{"formula": "*NBN → *BN + *N over Ru(0001)", "xc": "optB88-vdW//rev-vdW-DF2", "remark": "not checked against measurements", "reaction energy with each species adsorbed separately [eV]": -0.39}
{"formula": "Mo (110), bare", "case": "reaction MoO2Cl2 → MoO2Cl* + Cl* at a full inhibitor layer of 1-hexyne (bound by BuCCH → C6H9* + ½ H2; 5.9 per nm²), less one molecule per cell,, 1.54 nm² cell", "xc": "rev-vdW-DF2//r²SCAN+rVV10", "remark": "not checked against measurements", "adsorbed-product state energy with respect to the isolated reactants [eV]": -2.82}